HSE06@PBE run on trigonal CdHgS2 (No. 156) finished: calculated min. direct gap = 1.164 eV
PW91 run on carbon, substitutional oxygen impurity (O_C) in a sheet, 1 in 32 finished: electron affinity χ = 3.5 eV